Ta on Ti's site in rutile TiO2 (space group P42/mnm) (charge 0, spin 1/2, about C2v symmetry, nucleus: Ti with 6 O at 1.86 to 2.03 Å, 2.86 Å from the atom with the most spin, the lower in isotropic coupling's size of 2 such) was studied in HSE06 (remark: not checked against measurements; the defect's images may have set the spin's place), where its CQ(⁴⁷Ti) equals 21.1 MHz and its EFG asymmetry parameter η equals 0.00.